[r²SCAN+rVV10] AlCa₂O₆Ta (P2₁/c, No. 14): static dielectric constant = 20 [experiment: Ca(Al0.5Ta0.5)O3 (alloy, perovskite, P21/c): static permittivity = 20 (ceramic, microwave frequency)]
[BLYP] bismuth orthosilicate (I4̄3d, No. 220): static dielectric constant = 16 [experiment: static permittivity = 13.3 (ceramic, at 15 GHz, sintered tape)]
[DFT (PBE)] Li2B4O7 (I41cd): static dielectric constant = 6 [experiment: static permittivity = 9.5 (single crystal, for (110)-<001> SAW cut)]
[r²SCAN0] wurtzite aluminum nitride (P6₃mc, No. 186): static dielectric constant = 8 [experiment: static permittivity = 8.5 (wurtzite, approximate)]